{"formula": "tungsten titanium vanadium oxide (W2TiVO8)", "sg": "Pmmm", "xc": "r2SCAN", "remark": "doubtful", "average volume per atom [Å3/atom]": 10.7}